Computed values

TiO2 (C2/m) by HSE06 hybrid DFT -> calculated band gap 3.45 eV [experimental value: TiO2 (phase not stated): band gap = 3.2 eV]
gallium orthovanadate (GaVO4) (C2/m, #12) by r2SCAN meta-GGA -> E_f -2.29 eV atom⁻¹
SnHgCs2S4 (P2_1/c, #14), (11-1) facet by r2SCAN+rVV10 -> adsorption energy of H2O calculated with this run's functional -0.69 eV
AgLiKSbS4 (I-4, #82) by HSE06 hybrid DFT -> calculated direct band gap 2.46 eV, calculated band-gap energy (incl. SOC) 2.36 eV
Li6TeS2 (Immm) by HSE06 hybrid DFT -> calculated direct band gap 3.23 eV, calculated band-gap energy (incl. SOC) 3.18 eV, calculated density 2.45 g/cm3, formation energy with respect to competing phases 36 meV atom⁻¹
AlNaSiB2O7 (P3, #143) by a learned potential, on a structure that the potential relaxed and DFT didn't -> mean atomic volume of the structure optimised with a machine-learned potential and not with DFT 12.83 Å³/atom, E_f (MLIP energy and geometry, not DFT-relaxed) -2.852 eV atom⁻¹, MLIP energy above competing phases (MLIP-relaxed structure, no DFT relaxation) 125 meV atom⁻¹
Be6SiCl4F12 (I-43m, #217) by r2SCAN meta-GGA -> elastic shear modulus 29 GPa, elastic modulus 75 GPa
Na3VSe4 (Pnma) by HSE06 hybrid DFT -> calculated band gap 1.73 eV